First-principles data

| crystal | space group | system | method | remark | result |
|---|---|---|---|---|---|
| Zr in place of one Si atom 4.2 Å below the Si-terminated TaSi2(10-12) surface | - | - | RPBE on rescaled rev-vdW-DF2 geometries | the same calculation in rev-vdW-DF2 missed its lab check on pure metals | substitutional energy of Zr at the Si site (μ_Zr and μ_Si from the pure solids) 1.77 eV |
| GaN | - | Ga-site Li complexed with N-site P, charge -1, spin 1/2, about C3v symmetry, nucleus: Ga with 4 N at 1.94 to 1.95 Å, 4.72 Å from the atom with the most spin, mean of 6 alike | HSE06 | the isotropic part lacks core polarization | smallest-magnitude principal value of the ⁶⁹Ga hyperfine tensor -2.97 MHz; ⁶⁹Ga A-tensor eigenvalue of intermediate magnitude -4.74 MHz; largest-magnitude principal value of the ⁶⁹Ga hyperfine tensor -5.03 MHz |
| cubic BAs | F-43m | vacancy of B next to interstitial H, charge 0, C3v symmetry, local vibrational mode: the highest of 2, mainly a stretch of As-H | r2SCAN | - | change in harmonic wavenumber upon deuteration at the defect's H site -614.4 1/cm; harmonic isotopic frequency ratio ω_H/ωD (D substituted for the H atom of the defect) 1.404 |
| gas-phase ion-pair formation e⁻ + SeCl(OtBu) → Se(OtBu)⁺ + Cl⁻ + e⁻ | - | - | B2GP-PLYP-D3(BJ)//ωB97X-D3(BJ) | not checked against measurements | thermodynamic threshold energy at 0 K 7.16 eV |